DFT results

crystal & symmetry & case & method & remark & result \\
\hline
γ-TiAl & #123 & Sn substitutional on Ti (SnTi), 1 in 16 & r²SCAN & - & density of electronic states g(E) within roughly 0.4 eV on either side of the Fermi level 0.742 states/eV per atom \\
chalcopyrite CuBSe2 & I-42d & Ga substituting for B, 1 in 8 & r²SCAN & - & substitution energy E_sub -1.14 eV \\
ReB2-type RuB2(10-10) slab & #194 & 10.0 Å film & r2SCAN+rVV10 & doubtful: it includes the strain energy of another functional's geometry & surface formation energy 2.66 J/m^2 \\
Mg-Zr-Ir compound Mg3ZrIr4 & #123 & neutral Mg vacancy (VMg) (site 1 of 3), 32-atom cell, from the pure elements & r²SCAN & - & formation energy E_f 3.98 eV \\
Pd2SnSe3 (palladium tin selenide) & #164 & (0001) slab, 15.0 Å film & HISS & - & density of electronic states g(E) within roughly 0.2 eV on either side of the Fermi level 0.406 states/eV per atom \\
Sr-Ag-Al-Ga compound SrAgAl5Ga & #99 & - & rMS-RPBEl & - & density of electronic states g(E) within roughly 0.4 eV on either side of the Fermi level 0.268 states/eV per atom; mixing energy relative to SrAgAl6 and SrAgGa6 in the P4/mmm structure -31.30 meV per atom \\
Y3CoTe & P21/m & (110) surface, 13.8 Å film & r²SCAN & - & workfunction 3.17 eV \\
MgScPt4Si2 (magnesium scandium platinum silicide) & #38 & Au substitutional on Pt (AuPt) (site 2 of 2), 1 in 12 & MS0 & doubtful: it includes the strain energy of another functional's geometry & substitution energy E_sub 0.80 eV \\